First-principles data

[PBEsol] VWCN (space group Pm): density = 11.53 g/cm^3, avg. NN distance rNN = 2.110 angstrom, unit-cell parameter a = 4.876 angstrom, lattice constant b = 2.744 angstrom, lattice parameter c = 5.617 angstrom, lattice angle β of the conventional cell = 90.03 °
[r2SCAN] MgLaAuGe2 (space group I-4m2): density = 7.931 g/cm^3, avg. NN distance rNN = 2.728 angstrom, unit-cell parameter a = 4.329 angstrom, lattice parameter c = 11.30 angstrom, mean bond length between the Au site and its 4 nearest neighbours = 2.679 angstrom
[r2SCAN] Ca6Se3TeS2 (space group C2/m): density = 3.541 g/cm^3, avg. NN distance rNN = 2.906 angstrom, unit-cell parameter a = 7.278 angstrom, lattice constant b = 12.60 angstrom, lattice parameter c = 7.265 angstrom, lattice angle β of the conventional cell = 109.6 °
[r2SCAN] rock salt TiC, -0.75% uniaxial strain parallel to [001]: density = 4.928 g/cm^3, avg. NN distance rNN = 2.148 angstrom, min. C–1NN distance = 2.148 angstrom, first-shell C bond distance (max.) = 2.167 angstrom, mean strain normal to the load axis = 0.156 % [experiment: unstrained TiC (Fm-3m): density = 4.9 g/cm³ (whisker)]
[r2SCAN] Ti2NiGa (space group P4/mmm): density = 6.510 g/cm^3, avg. NN distance rNN = 2.649 angstrom, unit-cell parameter a = 2.781 angstrom, lattice parameter c = 7.394 angstrom, mean bond length between the Ti site and its 14 nearest neighbours = 2.863 angstrom
[r2SCAN] Zn2Sb2O7 (space group C2/c): density = 5.178 g/cm^3, avg. NN distance rNN = 1.922 angstrom, unit-cell parameter a = 6.229 angstrom, lattice constant b = 9.512 angstrom, lattice parameter c = 10.55 angstrom, lattice angle β of the conventional cell = 94.12 °
[r2SCAN] Cd2Zn3S5 (space group Imm2): density = 4.446 g/cm^3, avg. NN distance rNN = 2.376 angstrom, unit-cell parameter a = 3.920 angstrom, lattice constant b = 19.69 angstrom, lattice parameter c = 5.624 angstrom, mean bond length between the S site and its 4 nearest neighbours = 2.420 angstrom
[HSE06] pyrite-type MgO2, (001) biaxial strain, ε = -3%: density = 3.453 g/cm^3, avg. NN distance rNN = 1.644 angstrom, min. O–1NN distance = 1.452 angstrom, first-shell O bond distance (max.) = 1.452 angstrom, out-of-plane strain ε⊥ for the (001) orientation = 1.946 % [experiment: unstrained MgO2 (Pa-3): density = 3.3 g/cm³]
[r2SCAN] LuInB2O6 (space group R-3): density = 6.184 g/cm^3, avg. NN distance rNN = 1.545 angstrom, unit-cell parameter a = 4.886 angstrom, lattice parameter c = 15.87 angstrom, mean interatomic distance between lutetium and its 6 nearest neighbouring atoms = 2.237 angstrom, mean interatomic distance between indium and its 6 nearest neighbouring atoms = 2.177 angstrom
[r2SCAN] Mg3ZrRh4 (space group R-3m): density = 7.726 g/cm^3, avg. NN distance rNN = 2.678 angstrom, unit-cell parameter a = 4.451 angstrom, lattice parameter c = 21.64 angstrom, mean bond length between the Zr site and its 8 nearest neighbours = 2.712 angstrom
[PBEsol] Cs2AuAlH6 (space group Cm): density = 4.222 g/cm^3, avg. NN distance rNN = 1.900 angstrom, unit-cell parameter a = 8.805 angstrom, lattice constant b = 8.966 angstrom, lattice parameter c = 6.193 angstrom, lattice angle β of the conventional cell = 127.1 °
[r2SCAN] wurtzite GaSb (space group P63mc): density = 5.518 g/cm^3, avg. NN distance rNN = 2.652 angstrom, unit-cell parameter a = 4.321 angstrom, lattice parameter c = 7.127 angstrom, minimum pair distance r_min around Ga sites = 2.652 angstrom [experiment: GaSb (F-43m): density = 5.61 g/cm³ (300 K)]
[r2SCAN] Cd3Mg2Te5 (space group I-4m2): density = 4.906 g/cm^3, avg. NN distance rNN = 2.815 angstrom, unit-cell parameter a = 4.619 angstrom, lattice parameter c = 32.49 angstrom, mean bond length between the Mg site and its 4 nearest neighbours = 2.799 angstrom
[HSE06] LuMoO4Br (space group P-1): density = 5.667 g/cm^3, avg. NN distance rNN = 1.977 angstrom, unit-cell parameter a = 5.961 angstrom, lattice constant b = 6.569 angstrom, lattice parameter c = 6.943 angstrom, mean bond length between the Br site and its 2 nearest neighbours = 2.861 angstrom
[r2SCAN] MgHfCuZn (space group F-43m): density = 8.447 g/cm^3, avg. NN distance rNN = 2.767 angstrom, unit-cell parameter a = 6.389 angstrom, mean bond length between the Hf site and its 8 nearest neighbours = 2.767 angstrom
[HSE06+D3] Hf2S4BrCl3 (space group P1): density = 4.537 g/cm^3, avg. NN distance rNN = 2.352 angstrom, unit-cell parameter a = 6.437 angstrom, lattice constant b = 6.681 angstrom, lattice parameter c = 7.230 angstrom, mean interatomic distance between bromine and its 2 nearest neighbouring atoms = 2.716 angstrom
[r2SCAN] In4BiSb3 (space group P-43m): density = 5.954 g/cm^3, avg. NN distance rNN = 2.854 angstrom, unit-cell parameter a = 6.606 angstrom, mean interatomic distance between antimony and its 4 nearest neighbouring atoms = 2.848 angstrom, mean interatomic distance between bismuth and its 4 nearest neighbouring atoms = 2.898 angstrom
[r2SCAN] TiNi6Si4 (space group P-6m2): density = 6.596 g/cm^3, avg. NN distance rNN = 2.280 angstrom, unit-cell parameter a = 6.527 angstrom, lattice parameter c = 3.496 angstrom, mean bond length between the Ti site and its 12 nearest neighbours = 2.810 angstrom
[r2SCAN] L12 Pt3Ag (space group Pm-3m), -1% uniaxial strain along [110]: density = 18.46 g/cm^3, avg. NN distance rNN = 2.778 angstrom, min. Ag–1NN distance = 2.778 angstrom, first-shell Ag bond distance (max.) = 2.809 angstrom, mean strain normal to the load axis = 0.367 %
[r2SCAN] L12 Ni3Co (space group Pm-3m), +1.6% biaxial strain in the (001) plane (remark: doubtful: the cells may be in different spin or electronic states, so their differences needn't come from the stated change): density = 9.155 g/cm^3, avg. NN distance rNN = 2.453 angstrom, min. Co–1NN distance = 2.453 angstrom, out-of-plane strain ε⊥ for the (001) orientation = -2.718 %
[r2SCAN] BaIn2AgZn (space group I4mm): density = 6.896 g/cm^3, avg. NN distance rNN = 2.917 angstrom, unit-cell parameter a = 4.641 angstrom, lattice parameter c = 12.08 angstrom, mean bond length between the In site and its 4 nearest neighbours = 2.866 angstrom
[r2SCAN] LaCu2Pt3 (space group Cmmm): density = 13.57 g/cm^3, avg. NN distance rNN = 2.677 angstrom, unit-cell parameter a = 5.120 angstrom, lattice constant b = 9.397 angstrom, lattice parameter c = 4.330 angstrom, mean bond length between the Cu site and its 8 nearest neighbours = 2.614 angstrom
[r2SCAN] Hf4Pt3NiGe4 (space group R3m): density = 12.27 g/cm^3, avg. NN distance rNN = 2.593 angstrom, unit-cell parameter a = 4.289 angstrom, lattice parameter c = 42.02 angstrom, mean radius of the first coordination shell around the hafnium site = 2.720 angstrom
[r2SCAN] MgCd5HfO8 (space group Immm): density = 7.440 g/cm^3, avg. NN distance rNN = 2.201 angstrom, unit-cell parameter a = 6.473 angstrom, lattice constant b = 6.626 angstrom, lattice parameter c = 9.293 angstrom, mean interatomic distance between magnesium and its 6 nearest neighbouring atoms = 2.228 angstrom
[r2SCAN] CdBeSSe (space group P3m1): density = 4.564 g/cm^3, avg. NN distance rNN = 2.325 angstrom, unit-cell parameter a = 3.855 angstrom, lattice parameter c = 19.71 angstrom, mean bond length between the Be site and its 4 nearest neighbours = 2.291 angstrom
[r2SCAN] Hf3TaN (space group Pm-3m): density = 13.86 g/cm^3, avg. NN distance rNN = 2.404 angstrom, unit-cell parameter a = 4.440 angstrom, mean bond length between the Hf site and its 2 nearest neighbours = 2.220 angstrom
[r2SCAN] ZnRh2Pt (space group I4/mmm): density = 13.83 g/cm^3, avg. NN distance rNN = 2.693 angstrom, unit-cell parameter a = 3.861 angstrom, lattice parameter c = 7.513 angstrom, mean bond length between the Zn site and its 12 nearest neighbours = 2.706 angstrom
[PBEsol] Y2VFeO2Se4 (space group C2/m): density = 6.479 g/cm^3, avg. NN distance rNN = 2.224 angstrom, unit-cell parameter a = 11.03 angstrom, lattice constant b = 3.707 angstrom, lattice parameter c = 7.942 angstrom, lattice angle β of the conventional cell = 92.84 °
[r2SCAN] Ga3BAs4 (space group R3m): density = 5.264 g/cm^3, avg. NN distance rNN = 2.307 angstrom, unit-cell parameter a = 3.863 angstrom, lattice parameter c = 38.06 angstrom, mean radius of the first coordination shell around the arsenic site = 2.365 angstrom
[rVV10] Ga4Ge4Te3S (space group Pm): density = 4.893 g/cm^3, avg. NN distance rNN = 2.526 angstrom, unit-cell parameter a = 7.049 angstrom, lattice constant b = 4.092 angstrom, lattice parameter c = 11.81 angstrom, lattice angle β of the conventional cell = 101.2 °
[r2SCAN] In3Al2P3N2 (space group R3m): density = 4.480 g/cm^3, avg. NN distance rNN = 2.215 angstrom, unit-cell parameter a = 3.767 angstrom, lattice parameter c = 47.00 angstrom, mean bond length between the N site and its 4 nearest neighbours = 2.191 angstrom
[r2SCAN] Cd2SiTe4 (space group I-42m): density = 5.182 g/cm^3, avg. NN distance rNN = 2.616 angstrom, unit-cell parameter a = 6.571 angstrom, lattice parameter c = 11.33 angstrom, mean bond length between the Cd site and its 4 nearest neighbours = 2.844 angstrom